Simulation summary

ωB97M-V/SMD//B3LYP-D4 with no outer waters predicts that [Ba(C6H4O2)(H2O)8] in water (distorted bicapped square antiprismatic, singlet, ligand bound by 2 phenolic O; ligand, in any protonation state: catecholate) has an IAO charge on Ba of 1.83 e, an intrinsic atomic orbital charge on the catecholate ligand of -1.55 e, a mean net charge per inner-sphere water molecule in the intrinsic atomic orbital basis of -0.04 e and a most positive IAO partial charge among the hydrogen atoms of 0.422 e.
ωB97M-V/SMD//B3LYP-D4 with no outer waters gives aqueous [Ba(HO2)(H2O)8]⁺ (capped square antiprismatic, singlet, ligand bound by 1 O, protonated at O; ligand, in any protonation state: peroxide) an IAO charge on Ba of 1.83 e, an IAO-derived net charge of bound HO2 of -0.75 e, a mean net charge per inner-sphere water molecule in the intrinsic atomic orbital basis of -0.01 e and a most positive IAO partial charge among the hydrogen atoms of 0.422 e.